Simulation summary

compound; system; method; minimum static SCPH frequency in the superlattice at 300 K with an r2SCAN+U-corrected potential [cm^-1]; static frequency of the softest cell-doubling phonon at 300 K (SCPH, r2SCAN+U-corrected potential) [cm^-1]; lowest zone-center optical mode's static frequency at 300 K from SCPH with an MLIP corrected to r2SCAN+U [cm^-1]; static frequency of the lowest zone-center optical phonon, if polar, at 300 K (SCPH, r2SCAN+U-corrected potential) [cm^-1]; degree of anharmonicity σ at 300 K with zero-point vibrations, from SCPH using a potential corrected to r2SCAN+U; volume per atom at 300 K from SCPH with an r2SCAN+U-corrected potential [Å^3/atom]
hexagonal strontium nickelate; temperature: 300; self-consistent phonons (a learned potential corrected by r2SCAN+U, on DFT's structure as the potential relaxed it when warm); -13; -13; 62; 62; 0.24; 12.10